Simulation summary

rhombohedral LaY4Al2 (space group R-3m) by r²SCAN -> size of the Al NMR quadrupolar coupling C_Q 0.264 MHz, max. NQR freq. (Al) 0.079 MHz
cubic Pa3Sb4 (space group I-43d) by r²SCAN+rVV10 -> first-neighbor distance r(Pa–Sb) 3.13 Å
rhombohedral CoHfF6 (space group R-3) by HSE -> calculated bandgap energy 5.21 eV
tetragonal V4FeNi5 (space group P4/mmm) by r²SCAN -> average V Bader charge 0.80 e, average Fe Bader charge 0.30 e, average Ni Bader charge -0.70 e
monoclinic SrAuO2 (space group C2/m) by HSE -> calculated minimum vertical gap between the valence and conduction bands 2.94 eV, calculated band gap with SOC 2.82 eV, calculated smallest same-k valence-to-conduction gap with SOC 2.82 eV
tetragonal WNi2Zn (space group P4/mmm) by r²SCAN -> EFG tensor eigenvalue V_zz for Zn -0.23 ×10²¹ V/m², Zn quadrupolar asymmetry parameter η_Q 0.00, size of the Zn NMR quadrupolar coupling C_Q 0.667 MHz, max. NQR freq. (Zn) 0.200 MHz
trigonal Nb3Fe8In (space group P3m1) by r²SCAN -> magnetisation μ_0M 1.18 T, degree of spin polarisation at the Fermi energy 13 %
monoclinic KMoO(P2O7) (space group P21/c) by r²SCAN+U -> avg. spin mag. moment per Mo (own + induced) 1 μ_B
hexagonal Hf3Pt2AuZn3 (space group P-62m) by r²SCAN -> plasma frequency ω_p 3.68 eV, root-mean-square Fermi velocity 3.91 ×10⁵ m/s, ρ_0 × λ 17.3 ×10⁻¹⁶ Ω m², smallest intraband plasma frequency 2.21 eV, plasma frequency along the direction where it is highest 5.56 eV, electrical resistivity times electron mean free path (ρ·λ) for transport along the best axis 8.62 ×10⁻¹⁶ Ω m²
orthorhombic BaPd5Si3 (space group Cmcm) by r²SCAN -> atomic volume 17.8 Å³ per atom
tetragonal Mn2Fe5SiB2 (space group P4/mbm) by r²SCAN -> Mn-3d N(E_F) per eV per Mn atom 0.15, Fe-3d N(E_F) per eV per Fe atom 0.53, Si-3p N(E_F) per eV per Si atom 0.060, B-2p N(E_F) per eV per B atom 0.043
Ca2RhPd3As4 (space group P-4m2) by r²SCAN -> imaginary part of the interband dielectric function at 3 eV 8.1, imaginary part of the interband dielectric function at 5 eV 7.2
monoclinic Zr2Mo (space group C2/m) by r²SCAN -> zirconium site moment 0.20 μ_B, molybdenum site moment -0.04 μ_B
(NS2)(AsF6) (space group C2/m) by r²SCAN+rVV10 -> formation energy -1.56 eV atom⁻¹ [observed: (NS2)(AsF6) (phase not stated): formation enthalpy = -1.4653 eV/atom (298 K, fluorine reaction calorimetry)]
tetragonal Ca2Pd3InGe4 (space group P-4m2) by r²SCAN -> formation energy -0.61 eV atom⁻¹
AlTa3S6 (space group P63/mcm) by r²SCAN -> imaginary part of the interband dielectric function at 0.5 eV 0.08, imaginary part of the interband dielectric function at 0.75 eV 0.01, imaginary part of the interband dielectric function at 1 eV 0.00, imaginary part of the interband dielectric function at 1.25 eV 0.95, imaginary part of the interband dielectric function at 1.5 eV 5.0, imaginary part of the interband dielectric function at 2 eV 9.3